Computed values

Task: estimate the VASP (PBE) result for annealed Ge (top layer: 30 nm, Ga 1×10²⁰/cm³, substrate: As 1.5×10¹⁷/cm³, anneal: 750 °C, 3 s).
Answer: activated dopant concentration at the surface 9.99 10¹⁹ cm⁻³

Q: What does VASP (PBE) give for annealed Ge (top layer: 60 nm, Ga 4×10²⁰/cm³, substrate: P 1×10¹⁷/cm³, anneal: 850 °C, 0.03 s)?
A: The activated dopant concentration at the surface is 37.8 10¹⁹ cm⁻³.

Task: estimate the r2SCAN solubility by mass action in a pair-diffusion simulation result for 20 nm As-doped Si (4.6×10²⁰ cm⁻³) on In-doped Si (1×10¹⁸ cm⁻³) after annealing at 1200 °C for 0.024 s.
Answer: activated dopant concentration at the surface 16.5 10¹⁹ cm⁻³

Task: estimate the r2SCAN solubility by mass action in a pair-diffusion simulation result for 40 nm of Si with 4×10²⁰ cm⁻³ P on 2×10¹⁸ cm⁻³ B, after 0.001 s at 1200 °C.
Answer: activated dopant concentration at the surface 27.6 10¹⁹ cm⁻³